Computed values

crystal & space group & functional & result & lab value \\
\hline
bischofite (MgCl$_2$·6H$_2$O) & - & r2SCAN+rVV10 shifted to the HSE06 gap & refractive index n$_b$ at 589 nm 1.53; principal refractive index at 589 nm (axis inclined 14° to c) 1.55; n(589 nm) at 17° from the a axis 1.56 & refractive index 1.495 (bischofite, at 589 nm) \\
AlRb$_2$F$_5$ & P4/mmm, tetragonal & r2SCAN shifted to the HSE06 gap & ordinary-ray index of refraction at a wavelength of 589 nm 1.37; c-axis refractive index at 589 nm 1.38 & - \\
BaP$_3$ & C2/m, monoclinic & r2SCAN shifted to the HSE06 gap & n(589 nm) at 32° from the a axis 3.32; refractive index n$_b$ at 589 nm 3.70; principal refractive index at 589 nm (axis inclined 45° to c) 3.81 & - \\
VY$_2$CaO$_6$ & P1, triclinic & r2SCAN+U shifted to the HSE06 gap & principal refractive index at 589 nm (axis inclined 55° to c) 1.99; refractive index at 589 nm for light polarized at 35° to b 2.02; n(589 nm) at 24° from the a axis 2.10 & - \\
KPb2AcCl8 & Pmmm & r2SCAN shifted to the HSE06 gap+SOC & a-axis refractive index at 589 nm 1.98; refractive index n$_b$ at 589 nm 1.99; c-axis refractive index at 589 nm 1.99 & - \\
Al$_5$AgTe$_8$ & C2, monoclinic & r2SCAN+rVV10 shifted to the HSE06 gap & principal refractive index at 589 nm (axis inclined 7° to c) 3.02; principal refractive index at 589 nm (axis close to the bc-plane normal) 3.04; refractive index n$_b$ at 589 nm 3.11 & - \\
Au$_2$BaTe$_2$S$_6$ & P$\bar{1}$, triclinic & r2SCAN+rVV10 shifted to the HSE06 gap & refractive index at 589 nm for light polarized at 31° to b 2.65; principal refractive index at 589 nm (axis inclined 61° to c) 2.95; n(589 nm) at 26° from the a axis 3.18 & - \\
Sr$_2$BaTeO$_6$ & R$\bar{3}$, rhombohedral & r2SCAN shifted to the HSE06 gap & ordinary-ray index of refraction at a wavelength of 589 nm 1.85; c-axis refractive index at 589 nm 1.83 & - \\
GdCaNaF$_6$ & P3, trigonal & r2SCAN shifted to the HSE06 gap & ordinary-ray index of refraction at a wavelength of 589 nm 1.48; c-axis refractive index at 589 nm 1.49 & - \\
Sr$_2$NBr & R$\bar{3}$m, rhombohedral & r2SCAN shifted to the HSE06 gap & ordinary-ray index of refraction at a wavelength of 589 nm 2.20; c-axis refractive index at 589 nm 2.23 & - \\
InNiCsCl$_6$ & P312, trigonal & r2SCAN+U+rVV10 shifted to the HSE06 gap & ordinary-ray index of refraction at a wavelength of 589 nm 1.72; c-axis refractive index at 589 nm 1.71 & - \\
Y$_2$CoS$_2$O$_{14}$Te$_2$ & P$\bar{1}$, triclinic & r2SCAN+U shifted to the HSE06 gap & refractive index at 589 nm for light polarized at 28° to b 1.75; n(589 nm) at 41° from the a axis 1.83; n(589 nm) at 49° from the a axis 1.85 & - \\
FeAcPoO$_6$ & P$\bar{3}$1c, trigonal & r2SCAN+U shifted to the HSE06 gap & ordinary-ray index of refraction at a wavelength of 589 nm 2.17; c-axis refractive index at 589 nm 2.06 & - \\
YbCaH$_2$Cl$_2$ & P4mm, tetragonal & r2SCAN shifted to the HSE06 gap+SOC & ordinary-ray index of refraction at a wavelength of 589 nm 2.33; c-axis refractive index at 589 nm 2.10 & - \\
PuCrGa$_2$O$_8$ & Cmmm, orthorhombic & r2SCAN shifted to the HSE06 gap & a-axis refractive index at 589 nm 2.86; refractive index n$_b$ at 589 nm 2.36; c-axis refractive index at 589 nm 2.93 & - \\
VLuO$_3$ & Pnma, orthorhombic & r2SCAN+U shifted to the HSE06 gap & a-axis refractive index at 589 nm 2.32; refractive index n$_b$ at 589 nm 2.22; c-axis refractive index at 589 nm 2.37 & - \\